At the PBE level, the neutral point defect Te_Nb in hexagonal TaNbS2Te2 (No. 187) (calculated in a cell of 24 atoms) shows an electronic density of states near the Fermi level (within about 0.4 eV) of 0.617 states/eV per atom.
At the PBE level, La4Mg3Zn (Im-3m) shows a compression modulus of 36 GPa.
According to PBE, a neutral H interstitial in Li4Sr (P63/mmc) (30-atom cell) has a largest atomic shift in the host crystal of 0.390 Å.
At the r2SCAN level, a (11-20) slab of rhombohedral SrZrO2 (No. 160) (7.3 Å thick layer) shows an ionization potential (IP) of 2.63 eV.
At the r2SCAN level, Sc substituting for Zr in Hf3Zr2C5 (R-3m) (16.7% Sc) shows an electronic density of states near the Fermi level (within about 0.4 eV) of 0.146 states/eV per atom.
At the PBE level, trigonal MoSi2C3 (No. 156) shows a lattice parameter a of 3.106 Å and a lattice parameter c of 16.23 Å.
According to PBEsol, a (110) slab of orthorhombic TiCoCuAl (No. 25) (8.7 Å thick layer) has an electronic density of states near the Fermi level (within about 0.2 eV) of 1.005 states/eV per atom.
At the r2SCAN level, orthorhombic ordered W0.5Mo0.5Pt (No. 25) shows an electronic density of states near the Fermi level (within about 0.4 eV) of 0.591 states/eV per atom.